Calculated properties

formula	symmetry	system	method	remark	theoretical band gap [eV]
SrAuP	P6$_3$/mmc	-	LAK	-	0.0
NbWS$_2$Te$_2$	Cm	sheet, 2L	HSEsol	-	0.0
Ga$_8$As$_5$N$_3$	I4/mmm	-	HSE	-	0.0
Zr$_2$Pt$_2$TeS$_2$Se$_5$	Pm	-	rev-vdW-DF2	-	0.0
Cu$_4$GaFe$_3$S$_8$	C2	-	GGA-PBEsol	not the ground state; doubtful: it relaxed to a cell whose proportions differ from the given one's by over 8%	0.0
VPd$_2$Au$_2$	I4/mmm	(110) surface plane, d$_{slab}$ = 3.9 Å	optB88-vdW	-	0.0
V3N2	R-3c	-	HSE	-	0.0
CoIn$_8$	P$\bar{6}$2m	(10$\bar{1}$0) surface plane, d$_{slab}$ = 20.2 Å	HISS	-	0.0